DFT results

Within DFT (PBEsol), a (1 0 0)-oriented surface of AuCu₂Sn₃ [C2/m] (10.9 Å thick film) is found to have an electronic density of states near the Fermi level (within about 0.2 eV) of 0.429 states/eV per atom.

Within DFT (PBEsol), a (1 0 0)-oriented surface of gallium antimonide (GaSb) [I-4m2] (11.1 Å thick film) is found to have an electronic density of states near the Fermi level (within about 0.2 eV) of 0.344 states/eV per atom.

The (110) surface of NiSi2 [Fm-3m] (9.6 Å film) was studied in r2SCAN meta-GGA, where its electronic density of states near the Fermi level (within about 0.2 eV) equals 0.289 states/eV per atom.

Within r2SCAN meta-GGA, a thin film exposing the (010) face of WGeSi (~8 Å thick ({001} of the parent tetragonal lattice)) is found to have an electronic density of states near the Fermi level (within about 0.2 eV) of 0.516 states/eV per atom.